[B2GP-PLYP-D3(BJ)//ωB97X-D3(BJ)] gaseous Nb(NtBu)F, name: (tert-butylimido)fluoroniobium (remark: the singlet is spin-contaminated, so the true gap is probably about twice this): electronic energy of the singlet relative to the triplet = 0.17 eV
[PBE0-D3(BJ)//ωB97X-D3(BJ)] gaseous TiCl(OH), name: chloro(hydroxo)titanium (remark: the singlet is spin-contaminated, so the true gap is probably about twice this): electronic energy of the singlet relative to the triplet = 0.42 eV
[r²SCAN-D4//ωB97X-D3(BJ)] gaseous NiCp(OH), name: (cyclopentadienyl)(hydroxo)nickel (remark: the singlet is spin-contaminated, so the true gap is probably about twice this): electronic energy of the singlet relative to the triplet = 0.38 eV
[ωB97M-V//ωB97X-D3(BJ)] gaseous IrCp(PF3), name: (cyclopentadienyl)(trifluorophosphine)iridium (remark: the singlet is spin-contaminated, so the true gap may differ much; a ground state's spin is unsure): electronic energy of the singlet relative to the triplet = 0.12 eV
[r²SCAN-D4//ωB97X-D3(BJ)] gaseous PdH2, name: palladium dihydride (remark: the singlet is spin-contaminated, so the true gap may differ much; a species has a lower, rearranged form): electronic energy of the singlet relative to the triplet = 0.55 eV
[r²SCAN-D4//ωB97X-D3(BJ)] gaseous RhBr(CO), name: bromo(carbonyl)rhodium (remark: the singlet is spin-contaminated, so the true gap may differ much): electronic energy of the singlet relative to the triplet = 0.24 eV
[ωB97M-V//ωB97X-D3(BJ)] gaseous PtO, name: platinum monoxide (remark: the singlet is spin-contaminated, so the true gap is probably about twice this): electronic energy of the singlet relative to the triplet = 0.37 eV
[ωB97M-V//ωB97X-D3(BJ)] gaseous RhOI2⁻, triplet, anion of: diiodooxorhodium (remark: the singlet is spin-contaminated, so the true gap is probably about twice this): electronic energy of the singlet relative to the triplet = 0.26 eV
[B2GP-PLYP-D3(BJ)//ωB97X-D3(BJ)] gaseous Ni(EtCp)2, name: bis(ethylcyclopentadienyl)nickel (remark: the singlet is spin-contaminated, so the true gap is probably about twice this): electronic energy of the singlet relative to the triplet = 0.40 eV
[B2GP-PLYP-D3(BJ)//ωB97X-D3(BJ)] gaseous MoCl3(NEtMe), name: trichloro(ethylmethylamido)molybdenum (remark: the singlet is spin-contaminated, so the true gap is probably about twice this): electronic energy of the singlet relative to the triplet = 0.30 eV
[ωB97M-V//ωB97X-D3(BJ)] gaseous NbF3, name: niobium trifluoride (remark: the singlet is spin-contaminated, so the true gap may differ much; a ground state's spin is unsure): electronic energy of the singlet relative to the triplet = 0.06 eV
[PBE0-D3(BJ)//ωB97X-D3(BJ)] gaseous IrCp(NCMe), name: (acetonitrile)(cyclopentadienyl)iridium (remark: the singlet is spin-contaminated, so the true gap is probably about twice this): electronic energy of the singlet relative to the triplet = 0.23 eV
[ωB97M-V//ωB97X-D3(BJ)] gaseous WCl5(PMe3)⁻, triplet, anion of: pentachloro(trimethylphosphine)tungsten (remark: the singlet is spin-contaminated, so the true gap is probably about twice this): electronic energy of the singlet relative to the triplet = 0.32 eV
[ωB97M-V//ωB97X-D3(BJ)] gaseous TaMeCl3⁻, triplet, anion of: trichloro(methyl)tantalum (remark: the singlet is spin-contaminated, so the true gap may differ much; a ground state's spin is unsure): electronic energy of the singlet relative to the triplet = 0.11 eV
[ωB97M-V//ωB97X-D3(BJ)] gaseous TaF(NH2)⁻, triplet, anion of: amidofluorotantalum (remark: the singlet is spin-contaminated, so the true gap is probably about twice this; a ground state's spin is unsure): electronic energy of the singlet relative to the triplet = 0.33 eV
[r²SCAN-D4//ωB97X-D3(BJ)] gaseous NbS2⁻, triplet, anion of: niobium disulfide (remark: the singlet is spin-contaminated, so the true gap is probably about twice this): electronic energy of the singlet relative to the triplet = 0.14 eV
[r²SCAN-D4//ωB97X-D3(BJ)] gaseous ZrCl(OMe), name: chloro(methoxo)zirconium (remark: the singlet is spin-contaminated, so the true gap may differ much; a ground state's spin is unsure): electronic energy of the singlet relative to the triplet = 0.12 eV
[r²SCAN-D4//ωB97X-D3(BJ)] gaseous MoBr4, name: molybdenum tetrabromide (remark: the singlet is spin-contaminated, so the true gap is probably about twice this): electronic energy of the singlet relative to the triplet = 0.40 eV
[B2GP-PLYP-D3(BJ)//ωB97X-D3(BJ)] gaseous OsMe2, name: dimethylosmium (remark: the singlet is spin-contaminated, so the true gap is probably about twice this): electronic energy of the singlet relative to the triplet = 0.42 eV
[r²SCAN-D4//ωB97X-D3(BJ)] gaseous Ir(acac)2⁺, triplet, cation of: bis(acetylacetonato)iridium (remark: the singlet is spin-contaminated, so the true gap is probably about twice this; an electronic state is unsure): electronic energy of the singlet relative to the triplet = 0.09 eV
[B2GP-PLYP-D3(BJ)//ωB97X-D3(BJ)] gaseous NiCl2(NCMe), name: (acetonitrile)dichloronickel (remark: the singlet is spin-contaminated, so the true gap is probably about twice this): electronic energy of the singlet relative to the triplet = 0.63 eV
[PBE0-D3(BJ)//ωB97X-D3(BJ)] gaseous TaEtCl3⁻, triplet, anion of: trichloro(ethyl)tantalum (remark: the singlet is spin-contaminated, so the true gap may differ much; a ground state's spin is unsure): electronic energy of the singlet relative to the triplet = 0.20 eV
[B2GP-PLYP-D3(BJ)//ωB97X-D3(BJ)] gaseous IrFCl3⁻, triplet, anion of: trichlorofluoroiridium (remark: the singlet is spin-contaminated, so the true gap is probably about twice this): electronic energy of the singlet relative to the triplet = 0.32 eV
[r²SCAN-D4//ωB97X-D3(BJ)] gaseous Ru(OH)3⁺, triplet, cation of: trihydroxoruthenium (remark: the singlet is spin-contaminated, so the true gap is probably about twice this): electronic energy of the singlet relative to the triplet = 0.25 eV
[ωB97M-V//ωB97X-D3(BJ)] gaseous Os(OH)2, name: dihydroxoosmium (remark: the singlet is spin-contaminated, so the true gap may differ much; a ground state's spin is unsure): electronic energy of the singlet relative to the triplet = 0.16 eV
[PBE0-D3(BJ)//ωB97X-D3(BJ)] gaseous IrCl(PF3), name: chloro(trifluorophosphine)iridium (remark: the singlet is spin-contaminated, so the true gap may differ much): electronic energy of the singlet relative to the triplet = 0.21 eV
[B2GP-PLYP-D3(BJ)//ωB97X-D3(BJ)] gaseous RuI(CO)⁻, triplet, anion of: carbonyliodoruthenium (remark: the singlet is spin-contaminated, so the true gap is probably about twice this): electronic energy of the singlet relative to the triplet = 0.32 eV
[PBE0-D3(BJ)//ωB97X-D3(BJ)] gaseous Ni(NH2)2, name: diamidonickel (remark: the singlet is spin-contaminated, so the true gap may differ much): electronic energy of the singlet relative to the triplet = 0.29 eV
[ωB97M-V//ωB97X-D3(BJ)] gaseous WH5⁺, triplet, rearranged, cation of: tungsten pentahydride: electronic energy of the singlet relative to the triplet = 0.18 eV
[r²SCAN-D4//ωB97X-D3(BJ)] gaseous NiOCl⁻, triplet, anion of: chlorooxonickel (remark: the singlet is spin-contaminated, so the true gap is probably about twice this): electronic energy of the singlet relative to the triplet = 0.43 eV
[ωB97M-V//ωB97X-D3(BJ)] gaseous Nb(SH)4⁻, triplet, anion of: tetrakis(sulfanyl)niobium (remark: the singlet is spin-contaminated, so the true gap may differ much; a ground state's spin is unsure): electronic energy of the singlet relative to the triplet = 0.01 eV
[B2GP-PLYP-D3(BJ)//ωB97X-D3(BJ)] gaseous V(OMe)3, name: trimethoxovanadium (remark: the singlet is spin-contaminated, so the true gap may differ much): electronic energy of the singlet relative to the triplet = 0.34 eV